First-principles data

compound, symmetry, method, heat of formation [eV per atom]
In2Al2PSb3, P-4m2, PET-OMAD-S (machine-learned potential), -0.11